First-principles data

Cs6AgAu3I2 in C2 / HSE06 hybrid DFT / mean distance from Au to its 6 nearest neighbours 3.785 Å / mean distance from Ag to its 6 nearest neighbours 3.881 Å
Cs3Au2I in C2/c / HSE06 hybrid DFT / mean distance from Au to its 6 nearest neighbours 3.774 Å
Sr2CuAu3Sn4 in P1 / r2SCAN meta-GGA / mean distance from Au to its 6 nearest neighbours 2.806 Å